Relaxed structures from a DFT study of the reaction Ti(CH3)Cl3* → Ti(CH2)Cl3* + H* on Si-terminated C54-TiSi2(111) precovered with 8.8 CH3 per nm²

They can include metastable forms and reference structures, such as a clean host or a free molecule. Learned potentials proposed many of the starting structures, and made any amorphous part.

A slab (C12H36Si48Ti24), relaxed in rev-vdW-DF2 with the first 30 atoms held:
120
Lattice="11.8869 0 0 -3.2621 11.4608 0 0 0 27.5" pbc="T T F"
Si 0.07 2.651 6
Si 6.014 2.651 6
Si 2.945 6.471 6
Si 8.889 6.471 6
Si -0.123 10.292 6
Si 5.82 10.292 6
Si 3.042 1.896 6.934
Si 8.986 1.896 6.934
Si -0.026 5.716 6.934
Si 5.917 5.716 6.934
Si 2.849 9.536 6.934
Si 8.792 9.536 6.934
Ti 5.072 0.384 7.256
Ti 11.016 0.384 7.256
Ti 2.004 4.204 7.256
Ti 7.947 4.204 7.256
Ti -1.065 8.024 7.256
Ti 4.879 8.024 7.256
Ti -0.968 3.448 8.19
Ti 4.975 3.448 8.19
Ti 1.907 7.269 8.19
Ti 7.85 7.269 8.19
Ti -1.162 11.089 8.19
Ti 4.782 11.089 8.19
Si 1.062 1.936 8.512
Si 7.005 1.936 8.512
Si 3.937 5.757 8.512
Si 9.88 5.757 8.512
Si 0.868 9.577 8.512
Si 6.812 9.577 8.512
Si 3.971 1.206 9.44
Si 9.94 1.17 9.433
Si 3.839 8.82 9.436
Si 0.968 5.023 9.488
Si 6.908 5.035 9.452
Si -2.119 8.811 9.476
Si 8.837 3.432 9.627
Si 2.676 11.074 9.636
Si 2.946 3.466 9.742
Si 5.824 7.237 9.708
Si 8.699 11.083 9.702
Si -0.116 7.226 9.793
Si 5.868 2.712 10.518
Si 8.797 6.489 10.636
Si 5.781 10.341 10.648
Si 0.036 2.655 10.701
Si 2.89 6.502 10.842
Si -0.192 10.356 10.787
Ti 7.863 1.139 10.951
Ti -1.124 4.894 10.95
Ti 1.784 8.811 10.953
Ti 4.927 5.001 11.093
Ti 7.702 8.76 11.122
Ti 1.979 1.155 11.158
Si 9.816 2.615 11.829
Ti 4.918 8.123 11.825
Si 3.66 10.3 11.823
Ti 10.896 0.3 11.894
Ti 5.018 0.414 11.89
Ti 1.849 4.202 11.896
Ti 7.861 4.173 11.883
Ti -1.07 7.915 12.036
Si -2.246 10.28 12.03
Si 3.892 2.679 12.136
Si 6.648 6.394 12.639
Si 6.374 2.387 12.807
Si 1.525 7.035 12.81
Si 9.339 6.026 12.975
Si 0.782 9.696 13.071
H 4.503 5.079 13.163
Si -0.032 5.351 13.259
C 3.806 4.216 13.361
Si 6.739 9.582 13.501
Si 1.192 2.281 13.625
H 2.813 4.682 13.63
H 10.157 0.867 13.728
H 8.54 0.214 13.829
H 4.414 8.127 13.824
H 5.4 0.346 14.037
H 7.974 3.943 13.963
C 6.328 11.415 14.021
H -1.311 8.258 14.119
C 8.823 4.64 14.241
C 5.022 8.967 14.221
H 4.154 3.811 14.324
C -0.544 9.046 14.329
H 4.342 9.807 14.405
C 1.611 10.871 14.357
H 9.661 3.99 14.48
H 3.516 1.685 14.625
H 10.654 2.501 14.624
C 6.319 6.186 14.571
C 2.345 7.218 14.558
H 3.205 6.544 14.684
H -1.093 9.924 14.698
H 6.36 5.116 14.813
H 5.304 6.52 14.816
H 2.684 8.237 14.771
H 8.5 8.232 14.772
H 2.402 10.28 14.843
C -0.226 2.195 14.925
C 7.935 9.159 14.932
C 2.484 1.795 14.974
H 8.657 9.985 15.013
H 0.874 11.168 15.114
H 6.489 11.384 15.112
H 8.456 5.119 15.158
C -0.195 5.417 15.187
H 7.014 6.72 15.232
H 0.046 8.631 15.166
H 5.326 8.567 15.202
H -0.278 1.176 15.336
H 1.619 6.954 15.335
H 2.18 0.853 15.462
H -0.464 6.429 15.524
H -0.941 4.731 15.596
H 0.773 5.145 15.631
H 0.104 2.849 15.746
H 2.465 2.578 15.756
H 7.39 9.089 15.888
